Computed values

Q: What does PBEsol on HSE06 geometries give for a nearest-neighbor Zn_Sn–V_O pair in rutile SnO2 (charge +1, spin 1/2, about Cs symmetry, nucleus: Zn with 4 O at 1.93 to 2.07 Å, part of the defect, 2.3 Å from the atom with the most spin)?
A: The ⁶⁷Zn quadrupolar coupling constant C_Q is 24.5 MHz and the spin-up minus spin-down electron count in the atom's Voronoi cell is -0.005 electrons.

Task: estimate the PBEsol on HSE06 geometries result for a nearest-neighbor Ge_In–Zn_In pair in bixbyite In2O3 (charge +1, spin 1/2, on the In site with 6 O at a mean 2.18 Å and the In site with 6 O at a mean 2.19 Å, about C1 symmetry, nucleus: Zn with 5 O at 2.04 to 2.19 Å, part of the defect, 2.19 Å from the atom with the most spin) (remark: a lower, rearranged state exists).
Answer: ⁶⁷Zn quadrupolar coupling constant C_Q -10.3 MHz and spin-up minus spin-down electron count in the atom's Voronoi cell 0.046 electrons